DFT results

Task: estimate the ωB97M-V//ωB97X-D3(BJ) result for the homogeneous gas reaction in which Al(CH3)2Cl and SiCl4 swap ligands to yield Al(CH3)Cl2 and SiCl3CH3.
Answer: quantum tunnelling correction factor at 100 °C from the Eckart model for the highest transition state 1, quantum tunnelling correction factor at 200 °C from the Eckart model for the highest transition state 1, quantum tunnelling correction factor at 300 °C from the Eckart model for the highest transition state 1 and quantum tunnelling correction factor at 400 °C from the Eckart model for the highest transition state 1